Simulation summary

La3GaOS5 [Pnma]
functional: DFT-r2SCAN
magnetic moment: 0.0 μB/atom

ilmenite-type CuVO3 [R-3], Lu(V)
functional: the study of a defect (r²SCAN, against HSE06's band edges)
defect's formation energy in mid-gap, under the growth that favours it: 2.87 eV

Ba3Bi2Se6 [C2/m]
functional: r²SCAN+rVV10
formation energy: -1.5 eV/atom

Pt5TlP [P4/mmm]
functional: DFT-r2SCAN
formation energy: -0.3 eV/atom

melilite-type Sr2ZnGe2O7
functional: DFT-HSE06
magnetic moment: 0.0 μB/atom

Mg3V2O8 (magnesium orthovanadate) [Cmce], neutral v(V)
functional: DFT-r2SCAN
change of the net moment by a vacancy: 1 μB

1T-MnSe2 [P-3m1], (0001) surface
functional: DFT-r2SCAN
remark: on (0001), next to Se
barrier to splitting gaseous H2 in r2SCAN: 1.655 eV
transition-state energy for splitting H2 in r2SCAN: 1.65 eV
energy of H2's fragments side by side in r2SCAN: 1.23 eV

ZnScGaO4 [R3m]
functional: DFT-r2SCAN
electronic permittivity by r2SCAN: 4.04